Calculated properties

HSE06@PBE gives a (010)-oriented surface of GeHfO4 in P21/m (7.8 Å thick layer) an electron affinity of 2.94 eV.